DFT results

r²SCAN gives O on the N site next to a vacancy on the Si sublattice in Si₂N₂O in Cmc2₁, #36 (charge -1) a net Bader charge of one nitrogen atom located 4.0 Å from the centre of the defect of -2.32 e, a net Bader charge of one silicon atom located 4.4 Å from the centre of the defect of 3.12 e, a 2-atom average of the O net atomic charge (Bader) at 4.5 Å from the defect center of -1.64 e, a net Bader charge of one nitrogen atom located 4.6 Å from the centre of the defect of -2.31 e, a net Bader charge of one silicon atom located 4.7 Å from the centre of the defect of 3.10 e and a net Bader charge of one nitrogen atom located 5.0 Å from the centre of the defect of -2.31 e.
r²SCAN predicts that an O atom (bonded to 1 In, 1 Ga and 2 Zn; 2.68 Å from the defect) at an O vacancy holding one H (charge -1; as H on metal; the missing O was bonded to 1 In and 2 Zn; nearest metals Zn at 1.6 Å, Zn at 1.9 Å, In at 2.0 Å, Zn at 3.0 Å and Zn at 3.1 Å) in amorphous oxide with a metal composition of In:Ga:Zn = 1:1:2 (remark: such values missed their lab check; a learned potential made the glass; it may ionize in a larger cell; metals trap two of the electrons, and in HSE06 such forms are almost never as stable as charge +1) has a ¹⁷O quadrupolar coupling constant C_Q of 2.30 MHz and a quadrupolar asymmetry parameter η_Q of 0.53.
r2SCAN+rVV10 gives a Hf₀.₅Zr₀.₅O₂(001) thin-film capacitor (polar Pca21 phase, NiO₂-terminated LaNiO₃(001) electrodes, short-circuited) (8 cation planes thick, ordered alloy, cubic perovskite LaNiO3 strained to fit the film, abrupt single-domain model, polarization counted from cubic fluorite, planes counted from the interface that the polarization points away from) (remark: not checked against measurements; the electrode is strained by up to 6.2%; an electrode reconstructed) an out-of-plane polar cation–anion displacement in cation layer 2 of 0.23 Å, an out-of-plane polar cation–anion displacement in cation layer 3 of 0.27 Å, an out-of-plane polar cation–anion displacement in cation layer 4 of 0.28 Å, an out-of-plane polar cation–anion displacement in cation layer 5 of 0.28 Å, an out-of-plane polar cation–anion displacement in cation layer 6 of 0.29 Å and an out-of-plane polar cation–anion displacement in cation layer 7 of 0.31 Å.
RPBE gives Ru substituting for Al at the (101)[010] symmetric tilt grain boundary in θ-CuAl2 (one solute atom per 0.92 nm²) (remark: not checked against measurements; a lower structure of the clean boundary exists) a lowest segregation energy, referenced to a substitutional site in bulk CuAl₂ (negative values favour segregation) of -0.68 eV.